DFT results

compound  space group  system  functional  surface energy [J/m2]
(1 0 1) BiCsS4Si surface  P21/c  -  r2SCAN+rVV10  0.30
(2 1 0) AuReTa6 surface  Pm-3  -  r2SCAN+rVV10  3.27
(01-18) C3NZr4 surface  R-3m  -  PBEsol  1.72
(1 0 6) AgGaS3Zn surface  I-42d  -  r2SCAN+rVV10  0.68
Sc6Pd7Al16  Fm-3m  (100) surface  r2SCAN+rVV10  1.76
(10-12) Ba5ClO12P3 surface  P63/m  -  r2SCAN  0.61
(1 1 4) In3NbTi4 surface  I4/mmm  -  r2SCAN  1.70
Pt2BiSb  P-6m2  (0001) surface  r2SCAN+rVV10  0.84
(3 1 -1) Ca2Hf3O8 surface  C2/m  -  r2SCAN  0.98
(1 0 1) CaSi2Zn2 surface  I4/mmm  -  r2SCAN+rVV10  1.07
Cu10Sn3  P63/m  (10-10) surface  r2SCAN  1.04
(01-12) Ga5NSr6 surface  R-3c  -  r2SCAN  0.74